{"formula": "GeSi5N8", "sg": "Pm", "case": "under biaxial strain of -2.4% in the (010) plane", "xc": "HSE06@PBE", "calculated direct band gap [eV]": 5.647}
{"formula": "AlInSiGeO7", "sg": "P1", "case": "at the lattice parameters of ScInSiGeO7", "xc": "B3LYP", "calculated direct band gap [eV]": 4.196}